First-principles data

Crystal; Space group; System; Method; Remark; Result
bare W(110) surface; -; "tetrakis(dimethylamido)hafnium adsorbed on a full inhibitor layer of butanethiol (bound by BuSH → C4H9* + S* + ½ H2; 2.7 per nm²), less one molecule per cell,, supercell area of 1.48 nm²"; optB88-vdW//r²SCAN+rVV10; "not checked against measurements; the inhibitors move aside, over an unknown barrier"; molecular E_ads, negative for exothermic adsorption -1.34 eV
[WO(O2)2(H2O)2](aq) + H2O2(aq) = [WO(HO2)(H2O2)(O2)(OH)](aq) + H2O; -; ligand, in any protonation state: peroxide; PBE0-D3(BJ)/SMD//B3LYP-D4 with 12 explicit outer waters; not checked against measurements, and ωB97M-V/SMD's mean absolute error on binding constants is 1.8 log units; decadic logarithm of K_eq at 25 °C -4.5
GaAs (gallium arsenide); -; point defect Te_As, q = +1, n_def = 1 × 10²⁰ cm⁻³, no scattering by free carriers; r²SCAN + T-matrix and Boltzmann transport; "this method missed its lab check on dopants that give free carriers; the defect's scattering is probably a little low"; "average phonon-defect relaxation rate 1/τ at 0.5 THz, force-constant change only 0.0033 ns⁻¹; average phonon-defect relaxation rate 1/τ at 1 THz, force-constant change only 0.076 ns⁻¹; average phonon-defect relaxation rate 1/τ at 1.5 THz, force-constant change only 0.96 ns⁻¹; average phonon-defect relaxation rate 1/τ at 2 THz, force-constant change only 8.4 ns⁻¹; average phonon-defect relaxation rate 1/τ at 3 THz, force-constant change only 8.3 ns⁻¹; average phonon-defect relaxation rate 1/τ at 4 THz, force-constant change only 1.3 ns⁻¹"
ScPdGe (scandium palladium germanide); P-62m, no. 189; r2SCAN-relaxed structure; r²SCAN + Boltzmann transport with a constant mean free path; "this method missed its lab check; the bands' parts of the mean Hall coefficient nearly cancel, so unequal scattering could change even its sign"; "normal Hall coefficient at 295 K (low field along a, negative for n-type conduction) 0.572 ×10⁻¹⁰ m³/C; low-field ordinary R_H (295 K, H ∥ c) 0.405 ×10⁻¹⁰ m³/C; orientationally averaged weak-field ordinary Hall coefficient at 295 K 0.516 ×10⁻¹⁰ m³/C"